[PBE] ScAlSi₂O₇ (space group C2, #5): mean atomic volume = 11 Å3/atom